Computed values

a collision-limit estimate on PBE0-D3(BJ) with Lindemann falloff run on gas-phase reaction CH3NCH2 → CH2NCH2 + H (remark: not checked against measurements) finished: log10 of the upper-bound first-order rate constant (s⁻¹) at 300 °C under 100 Pa of N2 = -15.4
rev-vdW-DF2//r²SCAN+rVV10 run on Cu2O(100) with 5.6 bridging OH per nm² (a model of copper's native oxide), reaction Ru(tmm)(CO)3 → Ru(tmm)(CO)2* + CO (Ru(tmm)(CO)3 = tricarbonyl(trimethylenemethane)ruthenium) at a full inhibitor layer of ethanol (bound by EtOH + OH* → C2H5O* + H2O; 5.6 per nm²), less one molecule per cell,, 1.43 nm² cell (remark: not checked against measurements) finished: ETS relative to the separated reactants = 2.08 eV, activation barrier from the adsorbed state = 2.63 eV, ΔETS = ETS(with inhibitor) − ETS(without inhibitor), best site on each surface = 1.16 eV, ΔE, separated reactants → adsorbed products = 0.88 eV, reaction energy including product desorption, relative to the separated reactants = 2.04 eV
ωB97M-V//r²SCAN+rVV10 run on methylated amorphous SiO2 (a model of SiOCH), with 2.8 Si-CH3 and 1.4 OH per nm², bis(ethylcyclopentadienyl)ruthenium adsorbed on a full inhibitor layer of (tert-butyl)(dimethylamino)dimethylsilane (bound by SiMe2(tBu)(NMe2) + H* → SiC6H15* + C2H7N; 0.7 per nm²), 1.45 nm² cell (remark: not checked against measurements; one patch of a glass that a learned potential made; the slab may have a lower form) finished: molecular ΔE_ads (negative for binding) = -0.93 eV
rev-vdW-DF2 run on free-standing ML h-BN containing the Ge_B–H adatom complex finished: charge state with the lowest formation energy at midgap EF = 0.00 e
HSE06-D3(BJ)//r²SCAN+rVV10 with a ωB97M-V cluster correction run on OH/H-terminated Si0.5Ge0.5(100) (OH on Si and H on Ge in each dimer, alternating sides of the row), etch step (*Ge)(*GeH)(*Si)Si(OH) + H2O(g) → (*Ge)(*GeH)Si(OH)2 + *SiH (H2O breaking the Si-Si back bond), at the Si that starts bonded to O at 1.66, Si at 2.36, Ge at 2.40 and Ge at 2.47 Å, whose 2.36 Å bond breaks, 1.22 nm² cell (remark: r2SCAN+rVV10 missed its lab check on barriers; one random arrangement of the alloy) finished: activation energy from the adsorbed state = 1.71 eV, TS energy relative to isolated reactants = 1.08 eV, ΔE‡_rev = 1.74 eV
GGA-PBEsol run on Al2O3 [R-3c], corundum-type structure, in uniaxial strain normal to (11-20), lateral lattice held finished: true stress at 1.2% elongation = 5.47 GPa, true stress at 3% elongation = 13.1 GPa, true stress at 6% elongation = 24.0 GPa, true stress at 9% elongation = 32.5 GPa, true stress at 12% elongation = 37.8 GPa
LC-ωPBE-D3(BJ)/SMD//B3LYP-D4 run on the aqueous cleavage of the Si-Si bond of Si(SiH3)2(OH)-SiH3 (a cluster model of silicon) by F⁻, 6 further explicit waters, etchant at 1 mol/L, associative path (remark: this method missed its lab check) finished: reactant-complex free energy at 25 °C, referenced to the free reactants = 16.9 kJ/mol, Gibbs energy of activation Δ‡G for TS1 measured from the isolated reactants (formation of the Si-F bond, 25 °C) = 55.3 kJ/mol, free-energy difference at 25 °C (first intermediate, an adduct, minus separated reactants) = 41.7 kJ/mol, G_rel of intermediate 2 after bond scission and attachment of a new group to the center (25 °C, reference: separated reactants) = 74.4 kJ/mol, ΔG of the product complex vs. separated reactants (25 °C) = -54.4 kJ/mol
r²SCAN run on ZrSi2 [Cmcm], Co_Si, the 4c Si site whose nearest neighbor is Si at 2.60 Å (remark: not checked against measurements; it's magnetic in only some functionals) finished: formation energy relative to the most stable Co site in the extreme Zr-rich limit, where a native defect has zero formation energy = 0.05 eV, formation energy relative to the most stable Co site in the extreme Si-rich limit, where a native defect has zero formation energy = 1.87 eV, relative formation energy of Co (most stable site = 0) at chemical potentials midway between the two limits = 0.05 eV
LC-ωPBE-D3(BJ)/SMD//B3LYP-D4 run on solution-phase reaction H2O + Ge(OH)3(OGeH3) → GeH3(OH) + Ge(OH)4 (solvent: water), undissociated molecules at 1 mol/L in pure water, no explicit solvent (remark: checked against only a few measurements) finished: Gibbs free energy of reaction at 25 °C = -0.4 kJ/mol
r²SCAN run on CuAu-ordered Ga0.5Al0.5As, Si_As, an ordered alloy finished: no. of unpaired electrons for defect charge 0 = 1, no. of unpaired electrons for defect charge -1 = 0.0, m_loc(Si), q = 0, PAW-sphere projection = 0.05 Bohr magnetons
transition-state theory with Eckart tunneling on ωB97M-V//ωB97X-D3(BJ) run on gas-phase formation of PtH(CH3)(CO)2 and BH2CH3 from Pt(CH3)2(CO)2 and BH3 via ligand exchange (remark: not checked against measurements; overstated, as the saddle lies below the reactants) finished: log₁₀ of the rate coefficient in cm³ molecule⁻¹ s⁻¹ at 100 °C in the high-pressure limit = -15.0, log₁₀ of the rate coefficient in cm³ molecule⁻¹ s⁻¹ at 200 °C in the high-pressure limit = -14.7, log₁₀ of the rate coefficient in cm³ molecule⁻¹ s⁻¹ at 300 °C in the high-pressure limit = -14.5, log₁₀ of the rate coefficient in cm³ molecule⁻¹ s⁻¹ at 400 °C in the high-pressure limit = -14.3
r²SCAN run on amorphous InGaZnO4 quenched at 270 K/ps, O atom (bonded to 2 Ga; 3.86 Å from the defect) at an O vacancy holding one H (charge -1; as H on metal; the missing O was bonded to 1 In, 1 Ga and 1 Zn; nearest metals Zn at 1.5 Å, Ga at 2.0 Å, In at 2.8 Å, In at 3.2 Å and Ga at 3.3 Å) (remark: not checked against measurements; a learned potential made the glass; it may ionize in a larger cell; metals trap two of the electrons, and in HSE06 such forms are almost never as stable as charge +1; without the cell's charged background, about 0.2 eV higher per unit of positive charge; with the core hole its sign may differ) finished: initial-state O 1s core-level binding energy shift relative to the O average in the defect-free film = -0.51 eV, initial-state contribution to the O 1s binding energy shift, referenced to the same atom with no defect present = -0.21 eV
ωB97M-V//ωB97X-D3(BJ) run on the gas-phase dissociation RhH(PF3)2 → Rh(PF3)2 + H (remark: not checked against measurements) finished: BDE(0 K) = 2.79 eV
harmonic transition-state theory on optB88-vdW//rev-vdW-DF2 run on SiCl2 transfer from adsorbed cyclo[C(CH2CH3)(SiCl2)CHCHCHCH] to the Si-terminated IrSi(011) surface (axes b < a < c) to leave adsorbed EtCp (remark: the same calculation in rev-vdW-DF2 missed its lab check on barriers) finished: log10(kf/s⁻¹) at 200 °C = 2.4, log10(kf/s⁻¹) at 300 °C = 4.4, log10(kf/s⁻¹) at 400 °C = 5.7, log10 of the site-normalized backward rate constant in s⁻¹ at unit coverages, 300 °C = 3.7
r²SCAN ΔSCF on r²SCAN+rVV10 geometries run on adsorbate-free W (110) facet, O atom (bonded to 3 W of the surface) of reacted acetic acid (split into C2H4O (on W) and O (on W)), coverage 0.88 per nm² (remark: its lab check passed, but had no case like this; other products may be lower) finished: binding energy Eb of the oxygen 1s level with respect to the Fermi energy after calibration to one experimental line = 530.46 eV
CCSD(T)//ωB97X-D3(BJ) run on gas-phase dissociative electron attachment e⁻ + ZnH(OtBu) → ZnH + OtBu⁻ (remark: not checked against measurements) finished: thermochemical onset at 0 K = 2.23 eV
optB88-vdW//rev-vdW-DF2 run on loss of one O atom from adsorbed CH2CHCHCH2O to the Rh(111) surface, leaving CH2CHCHCH2* and O* (remark: not checked against measurements) finished: reaction energy with each species adsorbed separately = -0.59 eV
r²SCAN run on interstitial O in amorphous Ga-Zn oxide (Ga:Zn = 5:1), at a site where it rests at charge 0 as a peroxide ion, with O bonded to Ga at 1.93 Å, Ga at 1.95 Å, and O bonded to Ga at 2.02 Å, Ga at 2.04 Å (remark: a learned potential made the glass; not checked against measurements, and a related check on crystals missed; the RPA puts such levels lower in energy; one site in one model; includes a lasting rearrangement of the glass) finished: (0/2-) transition level below the conduction band = 1.49 eV
vdW-DF2 run on Sb(OEt)3 adsorbed on bare Cu(111), coverage 0.67 per nm², intact (remark: partly dissociated, with a bond stretched by over 18%) finished: d_min(Sb_ads-Cu_surf) = 2.59 angstrom
ωB97M-V//r²SCAN+rVV10 run on pyridine adsorbed on hydroxylated rutile SnO2(110), with 4.7 terminal OH and 4.7 bridging OH per nm², coverage 0.78 per nm², intact (remark: not checked against measurements; depends on the slab's thickness) finished: adsorption energy E_ads (negative = exothermic) = -0.72 eV
r²SCAN+rVV10//rev-vdW-DF2 run on elementary step SiCl3* + * → SiCl2* + Cl* on Mo3Si(110) with Si termination (remark: not checked against measurements) finished: reaction energy with each species adsorbed separately = 0.09 eV
r²SCAN run on wurtzite AlN with Mg on 8.33% of the cation sites and Hf on 8.33% of the cation sites, (0001) film at 0% biaxial strain, one quasi-random Al40Mg4Hf4N48 cell (remark: the same calculation in r2SCAN+rVV10 missed its lab check) finished: ion-clamped dielectric constant perpendicular to c = 4.47, electronic dielectric constant along [0001] = 4.72
r²SCAN with HSE06 band edges run on ZrO2 [Pca21], B_i (remark: a lower state may be missing; the host's gap may be too narrow) finished: (3+/-) transition level above the valence band = 4.08 eV, (3+/-) transition level below the conduction band = 1.42 eV
PBE0-D3(BJ)/SMD//B3LYP-D4 run on the aqueous cleavage of the Ge-O bond of Ge(OH)F2-OGe(OH)3 (a cluster model of GeO2) by F⁻, 3 further explicit waters, etchant at 1 mol/L, associative path (remark: this method missed its lab check) finished: reactant-complex free energy at 25 °C, referenced to the free reactants = -2.7 kJ/mol, free-energy difference at 25 °C (first intermediate, an adduct, minus separated reactants) = -36.1 kJ/mol, ΔG of TS2 vs. separated reactants (Ge–O formation, 25 °C) = -19.4 kJ/mol, ΔG of the second intermediate vs. separated reactants (adduct, 25 °C) = -31.8 kJ/mol, G_rel of the 3rd TS (3 H transfers, T = 25 °C, separated reactants as reference) = -10.3 kJ/mol, free energy of adduct intermediate IM3 with respect to the isolated reactants at 25 °C = -21.3 kJ/mol
DFT-LDA run on Y-doped rutile TiO2 with 2 Y replacing Ti and 1 O vacancy per 8 formula units, lowest arrangement found, (101) film clamped to the lattice of RuO2, space group P1, the ideal rutile cell's axes (remark: not checked against measurements; the rutile cell is partly reconstructed) finished: unit-cell edge length a = 4.596 angstrom, unit-cell dimension b = 4.438 angstrom, unit-cell edge length c = 3.182 angstrom, volume per f.u. = 32.12 Å^3, max. cell-angle deviation from 90° = 6.9 deg
ωB97M-V//ωB97X-D3(BJ) run on gas-phase dissociation BMe(OEt) → BMe + OEt (remark: not checked against measurements; a structure keeps a stray imaginary mode) finished: BDE(0 K) = 4.51 eV
r²SCAN run on NiAs-type PtBi [P63/mmc] (remark: not checked against measurements) finished: open-sheet share of the Fermi surface area = 62 %, relative Fermi surface area of closed electron-like pockets = 29 %, Sh,closed/SFS (area ratio, closed hole pockets to total Fermi surface) = 9 %
r²SCAN+rVV10 on rescaled rev-vdW-DF2 geometries run on Al/Ni-terminated NiAl(110) with O in a subsurface interstitial position, the most weakly bound atom of an adsorbed layer of 10.0 O atoms/nm² (7 per cell), with the others left on the surface, most stable site 2.15 to 4.3 Å deep (remark: the same calculation in rev-vdW-DF2 missed its lab check on pure metals) finished: relative energy (on-surface oxygen taken as zero) = 1.90 eV
r²SCAN+rVV10//rev-vdW-DF2 run on SiHCl3* dissociation to SiHCl2* + Cl* over the Ru/Si-terminated CsCl-type RuSi(110) slab (remark: the same calculation in rev-vdW-DF2 missed its lab check; it probably has a faster way to split; DFT didn't follow the whole path) finished: energy barrier for the surface reaction from the adsorbed initial state = 0.69 eV, saddle-point energy with respect to the gaseous reactant = 0.17 eV
r²SCAN+rVV10 run on adsorbate-free Mo (110) facet, C atom (bonded to 2 H, C and Si) of intact adsorbed Si(nPr)Cl3, coverage 0.89 per nm² (remark: at best metastable, as a reacted form is lower) finished: bond distance R(C–H) = 1.10 angstrom, interatomic distance between bonded C atoms = 1.53 angstrom, bond distance R(C–Si) = 1.84 angstrom, Δz above the uppermost heavy atom of the adsorbate-free surface = 3.6 angstrom
ωB97M-V/SMD//B3LYP-D4 run on second transition state (TS2) for breaking the Si-N bond of the Si3N4 model cluster Si(NH2)3-NHSi(NH2)3 with H3PO4 in water, 3 further explicit waters, etchant at 1 mol/L, associative path; at this point: H transfer finished: Wiberg bond index of the Si–N bond to the leaving group = 0.57, IAO charge on the central Si atom = 1.71 e, IAO atomic charge on the departing N atom = -1.07 e
HSE06 on r²SCAN geometries run on Si [Fd-3m], under a constant hydrostatic pressure of 4 GPa, in tension along [100], other stresses relaxed, stress and strain counted from the hydrostatic state (remark: not checked against measurements; a rough estimate, from a coarse k-mesh) finished: ideal tensile strength estimated at the r2SCAN peak strain = 35.3 GPa